Computed values

According to ωB97M-V//ωB97X-D3(BJ), the gas-phase ion-pair formation e⁻ + GeH2FCl → GeH2F⁺ + Cl⁻ + e⁻ (remark: not checked against measurements) has a thermochemical onset at 0 K of 8.80 eV. At the B2GP-PLYP-D3(BJ)//ωB97X-D3(BJ) level, the gas-phase dissociative ionization e⁻ + ZnMeI → ZnI + CH3⁺ + 2 e⁻ (remark: not checked against measurements) shows a thermochemical onset at 0 K of 12.75 eV. According to B2GP-PLYP-D3(BJ)//ωB97X-D3(BJ), the I⁻ + SiH2F⁺ ion-pair channel of gas-phase SiH2FI under electron impact (remark: not checked against measurements) has a thermochemical onset at 0 K of 8.37 eV. At the PBE0-D3(BJ)//ωB97X-D3(BJ) level, the gas-phase dissociative ionization e⁻ + Rh(CO)(NO) → Rh(NO) + CO⁺ + 2 e⁻ (remark: not checked against measurements) shows a thermochemical onset at 0 K of 16.04 eV. According to PBE0-D3(BJ)//ωB97X-D3(BJ), the gas-phase electron-impact dissociative ionization e + MoF2(OH) → MoF2⁺ + OH + 2e (remark: not checked against measurements) has a thermochemical onset at 0 K of 13.12 eV. According to r²SCAN-D4//ωB97X-D3(BJ), the gas-phase dissociative electron attachment e⁻ + BF3(PMe3) → BF3⁻ + PMe3 (remark: not checked against measurements) has a thermochemical onset at 0 K of 1.16 eV. At the PBE0-D3(BJ)//ωB97X-D3(BJ) level, the gas-phase ion-pair formation e⁻ + InMe2(Me-amd) → InMe2⁺ + Me-amd⁻ + e⁻ (Me-amd: N,N'-dimethylacetamidinato) (remark: not checked against measurements) shows a thermochemical onset at 0 K of 7.72 eV. According to ωB97M-V//ωB97X-D3(BJ), the gas-phase electron-impact dissociative ionization e + Ge(SiCl3)Cl3 → GeCl3⁺ + SiCl3 + 2e (remark: not checked against measurements) has a thermochemical onset at 0 K of 11.42 eV. At the ωB97M-V//ωB97X-D3(BJ) level, the reaction HfOF(g) + e⁻ → HfF⁺(g) + O(g) + 2e⁻ (remark: not checked against measurements; spin-contaminated) shows a thermochemical onset at 0 K of 14.19 eV. At the r²SCAN-D4//ωB97X-D3(BJ) level, the appearance of O⁺ from gaseous GeOCl2 under electron impact (co-products: GeCl2 + 2 e⁻) (remark: not checked against measurements) shows a thermochemical onset at 0 K of 17.13 eV. According to ωB97M-V//ωB97X-D3(BJ), electron-impact dissociative attachment of ZrH2F2 gas forming ZrH2F and F⁻ (remark: not checked against measurements) has a thermochemical onset at 0 K of 3.57 eV. According to B2GP-PLYP-D3(BJ)//ωB97X-D3(BJ), the gas-phase dissociative ionization e⁻ + Ru(Me-amd)(CO)2 → Ru(CO)2⁺ + Me-amd + 2 e⁻ (Me-amd: N,N'-dimethylacetamidinato) (remark: not checked against measurements) has a thermochemical onset at 0 K of 11.85 eV. At the PBE0-D3(BJ)//ωB97X-D3(BJ) level, the process e⁻ + VO(OH)2 → VO(OH) + OH⁻ (dissociative attachment, gas phase) (remark: not checked against measurements) shows a thermochemical onset at 0 K of 3.02 eV. At the PBE0-D3(BJ)//ωB97X-D3(BJ) level, the gas-phase dissociative electron attachment e⁻ + Ni(vtms)(CO)2 → Ni(CO)2⁻ + SiMe3(vinyl) (vtms: vinyltrimethylsilane) (remark: not checked against measurements; the double hybrid and the other functionals disagree) shows a thermochemical onset at 0 K of 0.90 eV. At the B2GP-PLYP-D3(BJ)//ωB97X-D3(BJ) level, the gas-phase dissociative ionization e⁻ + GeEt → Ge + C2H5⁺ + 2 e⁻ (remark: not checked against measurements; an atom's spin-orbit lowering may be too small) shows a thermochemical onset at 0 K of 10.51 eV. According to ωB97M-V//ωB97X-D3(BJ), the gas-phase DEA reaction e⁻ + ZnI → Zn + I⁻ (remark: not checked against measurements) has a thermochemical onset at 0 K of -1.94 eV.